Computed values

Hg1 Pt1 Sb3 (I4mm, No. 107) by PBE+D3(BJ) → average volume per atom 23.0 Å³/atom
Sn5Ge3 (Cm) by PET-OMat-S (machine-learned potential) → average volume per atom 31.7 Å³/atom